Simulation summary

When NbN (Pm-3m) (on the lattice of NbO) is calculated with DFT-r2SCAN, the DOS within ~0.2 eV of EF is 0.781 states/eV per atom.

We ran DFT-r2SCAN on Ti4GaSnN2 (P-6m2, #187) (on the lattice of Zr4GaSnN2) and found that its DOS within ~0.2 eV of EF is 0.692 states/eV per atom.

When Y3TeS2 (P-3m1) is calculated with DFT-HSE06, the DOS within ~0.2 eV of EF is 0.454 states/eV per atom.

When BaIrCl6 (R-3m) is calculated with DFT-r2SCAN, the DOS within ~0.2 eV of EF is 0.460 states/eV per atom, the spin polarization around the Fermi energy is -92.64 % and the largest atomic spin magnetic moment is 0.523 μ_B.

We ran DFT-PBEsol on TaSi2C3 (P3m1, #156) and found that its DOS within ~0.2 eV of EF is 0.405 states/eV per atom.

When La3SnO (Pm-3m, #221) (+0.8% biaxial strain in the (001) plane) is calculated with DFT-r2SCAN, the DOS within ~0.2 eV of EF is 0.955 states/eV per atom, the total energy per atom referenced to zero strain is 1.548 meV per atom and the average in-plane normal stress (+ tensile, − compressive) is 1.131 GPa.

We ran BEEF-vdW on Sc2C (P63mc) and found that its DOS within ~0.2 eV of EF is 0.840 states/eV per atom.

We ran SCAN on Pd2AuAgSn (P3m1) (on the lattice of Pd2AuInSn) and found that its DOS within ~0.2 eV of EF is 0.432 states/eV per atom.

When rock-salt ZnSe (+3% biaxial strain in the (001) plane) is calculated with DFT-HSE06, the DOS within ~0.2 eV of EF is 0.173 states/eV per atom, the average vF is 3.726 10⁵ m/s, the total energy per atom referenced to zero strain is 12.90 meV per atom and the average in-plane normal stress (+ tensile, − compressive) is 3.311 GPa.

We ran DFT-r2SCAN on Fe6SbSi (P4/mmm, #123) (remark: doubtful: it relaxed to a cell whose proportions differ from the given one's by over 8%) and found that its DOS within ~0.2 eV of EF is 0.590 states/eV per atom, its spin polarization around the Fermi energy is -41.52 %, its GH is 36.01 GPa, its polycrystalline Young's modulus (Hill) is 97.79 GPa, its elastic stiffness coefficient c11 is 221.1 GPa and its elastic stiffness coefficient c12 is 121.6 GPa.

We ran DFT-HSE06 on WPd3 (I4/mmm, #139) (at 2.5 GPa) and found that its DOS within ~0.2 eV of EF is 0.485 states/eV per atom and its average vF is 5.359 10⁵ m/s.

We ran TM on Ta2GaB (R3m, #160) and found that its DOS within ~0.2 eV of EF is 0.305 states/eV per atom and its average vF is 5.125 10⁵ m/s.